compound, space group, method, shear modulus (Hill average) [GPa], Young's modulus (Hill average) [GPa], elastic constant C11 [GPa], elastic constant C12 [GPa], elastic constant C13 [GPa], elastic constant C33 [GPa]
Mg4LaGa3, P4/mmm, PET-OMat-S (machine-learned potential), 32.69, 80.41, 89.52, 29.07, 30.63, 86.82